First-principles data

HSE06@PBE predicts that anatase hafnium oxide has a calculated band gap E_g of 6.3 eV. When HfO2 (phase not stated) is measured, the band gap is 6.0 eV (gate dielectric).